## AuIn2 (Fm-3m), -1.6% uniaxial strain along [111]
PBEsol+SOC results
DOS near E<sub>F</sub> (about ±0.2 eV): 0.341 states/eV per atom
average Fermi velocity: 10.93 10⁵ m/s
strain energy per atom: 1.060 meV per atom
axial stress under uniaxial loading (tensile positive): -1.114 GPa

## AlCMo<sub>2</sub> MAX phase (P6<sub>3</sub>/mmc)
r2SCAN results
average volume per atom: 13 Å3/atom

## AgAuIn2 (Amm2)
PBEsol results
E<sub>f</sub>: -0.1 eV/atom

## wurtzite ZnS (P63mc)
WC results
calculated smallest valence-to-conduction band gap at the same k-point: 2.045 eV
experiment: band gap 3.91 eV (2H, 2 K, gap at Gamma)

## AgH<sub>4</sub>MoNS<sub>4</sub> (I-4)
LDA results
remark: doubtful: it includes the strain energy of another functional's geometry
E<sub>f</sub>: -0.5 eV/atom

## AgGaHg<sub>2</sub>Te<sub>4</sub> (I-42m), ε<sub>biax</sub> = +2.4% in the (001) plane, all other strains zero
BEEF-vdW results
frequency of the lowest Γ-point optical mode (negative values denote imaginary frequencies): 20.82 cm-1

## TiIr (Pmma)
MACE-MPA-0 (machine-learned potential) results
E<sub>f</sub>: -0.8 eV/atom

## AgS<sub>4</sub>Sn<sub>2</sub>Y (P2/m), -1% strain applied along the [001] axis
PBEsol results
average volume per atom: 22 Å3/atom

## Co<sub>5</sub>Zr (F-43m)
LDA results
average volume per atom: 12 Å3/atom

## La3LuP3Sb3Y2 (Cm, monoclinic)
PBEsol results
E<sub>f</sub>: -1.4 eV/atom

## ordered ScIn<sub>0.5</sub>Ga<sub>0.5</sub>O<sub>3</sub> (P-3m1), at a pressure of 1.5 GPa
GW (G0W0 from PBEsol) results
calculated smallest valence-to-conduction band gap at the same k-point: 3.633 eV

## Ti2NbAu (P4/mmm), on the lattice of Zr2NbAu
HSE06 results
remark: doubtful; without LO-TO splitting
top zone-centre optical mode: 214 cm-1

## Ge<sub>2</sub>HfNbTa<sub>2</sub> (Cmcm), at a pressure of 10 GPa
optB88-vdW results
DOS near E<sub>F</sub> (about ±0.4 eV): 0.468 states/eV per atom

## As<sub>2</sub>Na<sub>2</sub>Th (P-3m1), -1.2% isotropic strain within the (11-20) plane
LC-ωPBE results
remark: without LO-TO splitting
top zone-centre optical mode: 211 cm-1

## NiRh<sub>4</sub> (C2/m)
PBEsol+DMFT results
largest local d moment surviving at long times in the paramagnet: 0.289 μ_B
maximum instantaneous local moment of a d shell: 1.313 μ_B
effective mass enhancement: 1.432

## AgGaY<sub>4</sub> (P4/mmm)
r2SCAN results
DOS near E<sub>F</sub> (about ±0.2 eV): 1.190 states/eV per atom
polarization-averaged intraband plasma energy: 2.787 eV
intraband plasma frequency ω<sub>p</sub> (E ∥ ab): 3.091 eV
bare c-axis plasma frequency ω<sub>p</sub>,c: 2.048 eV
⟨ρλ⟩ (orientational average): 18.39 10⁻¹⁶ Ω m²
ρ<sub>0λ</sub> within the basal plane: 15.30 10⁻¹⁶ Ω m²

## Fe<sub>2</sub>NaSe<sub>4</sub>Tl (C2), keeping the NaTlFe<sub>2</sub>S<sub>4</sub> lattice
r2SCAN results
remark: doubtful: it relaxed to a cell whose proportions differ from the given one's by over 8%
largest local magnetic moment (spin contribution): 3.244 μ_B

## BiO<sub>6</sub>Ra<sub>2</sub>Sc (Fm-3m)
LDA results
remark: doubtful
hole conductivity effective mass (directional harmonic mean): 1.186 m_0

## RbSe<sub>2</sub>V (I-4m2)
HSE06 results
remark: doubtful
calculated energy gap: 0.5 eV

## ordered In<sub>0.5</sub>Al<sub>0.5</sub>As<sub>0.5</sub>Sb<sub>0.5</sub> (Pmm2), +1.2% strain applied along the [010] axis
MACE-MPA-0 (machine-learned potential) results
remark: without LO-TO splitting
top zone-centre optical mode: 310 cm-1

## B19 VPt (Pmma)
r2SCAN results
E<sub>f</sub>: -0.6 eV/atom

## CrWCl2F4 (C2/m)
r2SCAN results
DOS near E<sub>F</sub> (about ±0.4 eV): 0.399 states/eV per atom
spin polarization around the Fermi energy: -42.35 %
largest local magnetic moment (spin contribution): 3.504 μ_B

## CdOSeSr (P6<sub>3</sub>mc)
r2SCAN results
average volume per atom: 23 Å3/atom

## KSbSr (P6<sub>3</sub>/mmc)
r2SCAN results
hole conductivity effective mass (directional harmonic mean): 0.193 m_0